- NaInCl$_3$(102) surface (P2$_1$, monoclinic): r2SCAN (remark: perhaps lowered by a distortion) surface energy 0.2 J/m²